Computed values

| compound | space group | theory | elastic shear modulus [GPa] | Young's modulus [GPa] |
|---|---|---|---|---|
| pseudocubic Si3P4 | P-43m | DFT-r2SCAN | 62 | 146 |